First-principles data

Q: What does DD-r2SCAN give for Os on Hf's site in monoclinic HfO2 (space group P21/c) (in its lowest form at each charge) (remark: the supercell may bias an open shell's anisotropy; not checked against measurements)?
A: The minimum principal component of the elastic dipole tensor, charge state -1, Fermi level at the valence band maximum (positive for expansion) is -4.9 eV, the middle principal elastic dipole moment at charge -1, Fermi level at VBM (sign convention: positive expands the crystal) is 1.8 eV and the largest elastic dipole eigenvalue at charge -1, Fermi energy at the valence-band maximum (positive if the lattice expands) is 5.5 eV.

Q: What does DD-r2SCAN give for a C-for-O substitution in monoclinic zirconium dioxide (space group #14) (in its lowest form at each charge) (remark: not checked against measurements)?
A: The minimum principal component of the elastic dipole tensor, charge state -2, Fermi level at the valence band maximum (positive for expansion) is 6.7 eV, the middle principal elastic dipole moment at charge -2, Fermi level at VBM (sign convention: positive expands the crystal) is 7.7 eV and the largest elastic dipole eigenvalue at charge -2, Fermi energy at the valence-band maximum (positive if the lattice expands) is 17.1 eV.

Q: What does HSE give for a N vacancy neighboring an As-for-N substitution in gallium(III) nitride (GaN) (in its lowest form at each charge) (remark: not checked against measurements)?
A: The minimum principal component of the elastic dipole tensor, charge state +1, Fermi level at the valence band maximum (positive for expansion) is 15.8 eV, the middle principal elastic dipole moment at charge +1, Fermi level at VBM (sign convention: positive expands the crystal) is 22.1 eV and the largest elastic dipole eigenvalue at charge +1, Fermi energy at the valence-band maximum (positive if the lattice expands) is 23.0 eV.

Q: What does HSE give for a S interstitial in 4H-silicon carbide (in the lowest form on its migration path) (remark: a rival form or path lies close; not checked against measurements)?
A: The lowest eigenvalue of the elastic dipole tensor in charge state 0 (positive for lattice expansion) is 11.5 eV, the second-largest principal component of the elastic dipole tensor for charge state 0 (positive if the defect expands the lattice) is 22.3 eV and the largest principal value of the elastic dipole tensor in charge state 0 (positive for lattice expansion) is 43.7 eV.

Task: estimate the HSE result for an Ag-for-Ga substitution in monoclinic gallium(III) oxide (in its lowest form at each charge) (remark: the supercell may bias an open shell's anisotropy; not checked against measurements).
Answer: minimum principal component of the elastic dipole tensor, charge state -1, Fermi level at the valence band maximum (positive for expansion) 9.7 eV, middle principal elastic dipole moment at charge -1, Fermi level at VBM (sign convention: positive expands the crystal) 10.5 eV and largest elastic dipole eigenvalue at charge -1, Fermi energy at the valence-band maximum (positive if the lattice expands) 15.6 eV

Q: What does DD-r2SCAN give for a Mg-for-Al substitution in aluminum nitride (AlN) (in its lowest form at each charge) (remark: not checked against measurements)?
A: The lowest eigenvalue of the elastic dipole tensor in charge state 0 (positive for lattice expansion) is 3.3 eV, the second-largest principal component of the elastic dipole tensor for charge state 0 (positive if the defect expands the lattice) is 10.0 eV and the largest principal value of the elastic dipole tensor in charge state 0 (positive for lattice expansion) is 10.0 eV.

Q: What does HSE give for Al on Si's site next to B on Si's site in diamond cubic Si (space group Fd-3m) (in its lowest form at each charge)?
A: The lowest eigenvalue of the elastic dipole tensor in charge state 0 (positive for lattice expansion) is -13.6 eV, the second-largest principal component of the elastic dipole tensor for charge state 0 (positive if the defect expands the lattice) is -2.8 eV and the largest principal value of the elastic dipole tensor in charge state 0 (positive for lattice expansion) is -2.8 eV.

Task: estimate the r²SCAN result for interstitial Au in α-quartz SiO2 (space group P3221) (in its lowest form at each charge) (remark: not checked against measurements).
Answer: minimum principal component of the elastic dipole tensor, charge state +1, Fermi level at the valence band maximum (positive for expansion) 3.5 eV, middle principal elastic dipole moment at charge +1, Fermi level at VBM (sign convention: positive expands the crystal) 4.0 eV and largest elastic dipole eigenvalue at charge +1, Fermi energy at the valence-band maximum (positive if the lattice expands) 7.5 eV

Q: What does DD-r2SCAN give for a P interstitial in β-silicon nitride (in the lowest form on its migration path) (remark: a rival form or path lies close; not checked against measurements)?
A: The minimum principal component of the elastic dipole tensor, charge state +1, Fermi level at the valence band maximum (positive for expansion) is 2.8 eV, the middle principal elastic dipole moment at charge +1, Fermi level at VBM (sign convention: positive expands the crystal) is 4.6 eV and the largest elastic dipole eigenvalue at charge +1, Fermi energy at the valence-band maximum (positive if the lattice expands) is 15.7 eV.

Task: estimate the r²SCAN result for an O-on-N antisite defect neighboring a F-for-O substitution in disilicon dinitride oxide (Si2N2O) (space group #36) (in its lowest form at each charge) (remark: not checked against measurements).
Answer: minimum principal component of the elastic dipole tensor, charge state -2, Fermi level at the valence band maximum (positive for expansion) -11.7 eV, middle principal elastic dipole moment at charge -2, Fermi level at VBM (sign convention: positive expands the crystal) 11.8 eV and largest elastic dipole eigenvalue at charge -2, Fermi energy at the valence-band maximum (positive if the lattice expands) 21.7 eV

Q: What does DD-r2SCAN give for an Y-for-Ge substitution in α-quartz germania (space group #152) (in its lowest form at each charge) (remark: not checked against measurements)?
A: The minimum principal component of the elastic dipole tensor, charge state -1, Fermi level at the valence band maximum (positive for expansion) is 1.6 eV, the middle principal elastic dipole moment at charge -1, Fermi level at VBM (sign convention: positive expands the crystal) is 5.7 eV and the largest elastic dipole eigenvalue at charge -1, Fermi energy at the valence-band maximum (positive if the lattice expands) is 9.3 eV.

Q: What does DD-r2SCAN give for a Co interstitial in alpha-aluminum oxide (space group #167) (in its lowest form at each charge) (remark: the supercell may bias an open shell's anisotropy; not checked against measurements)?
A: The minimum principal component of the elastic dipole tensor, charge state +2, Fermi level at the valence band maximum (positive for expansion) is 9.7 eV, the middle principal elastic dipole moment at charge +2, Fermi level at VBM (sign convention: positive expands the crystal) is 9.7 eV and the largest elastic dipole eigenvalue at charge +2, Fermi energy at the valence-band maximum (positive if the lattice expands) is 40.6 eV.

Task: estimate the DD-r2SCAN result for F on O's site next to interstitial F in bixbyite In2O3 (space group Ia-3) (in its lowest form at each charge) (remark: not checked against measurements).
Answer: lowest eigenvalue of the elastic dipole tensor in charge state 0 (positive for lattice expansion) 3.9 eV, second-largest principal component of the elastic dipole tensor for charge state 0 (positive if the defect expands the lattice) 9.3 eV and largest principal value of the elastic dipole tensor in charge state 0 (positive for lattice expansion) 10.8 eV

Task: estimate the HSE result for a Co-for-Hf substitution in HZO (HfZrO4) (space group #7) (an ordered alloy, in its lowest form at each charge) (remark: the supercell may bias an open shell's anisotropy; not checked against measurements).
Answer: minimum principal component of the elastic dipole tensor, charge state -3, Fermi level at the valence band maximum (positive for expansion) 1.7 eV, middle principal elastic dipole moment at charge -3, Fermi level at VBM (sign convention: positive expands the crystal) 10.8 eV and largest elastic dipole eigenvalue at charge -3, Fermi energy at the valence-band maximum (positive if the lattice expands) 14.1 eV

Task: estimate the HSEsol result for Zn on Ga's site next to Zn on Ga's site in InGaZnO4 (space group P2/m) (with its cations ordered, in its lowest form at each charge) (remark: the supercell may bias an open shell's anisotropy; not checked against measurements).
Answer: lowest eigenvalue of the elastic dipole tensor in charge state 0 (positive for lattice expansion) 5.3 eV, second-largest principal component of the elastic dipole tensor for charge state 0 (positive if the defect expands the lattice) 7.0 eV and largest principal value of the elastic dipole tensor in charge state 0 (positive for lattice expansion) 7.4 eV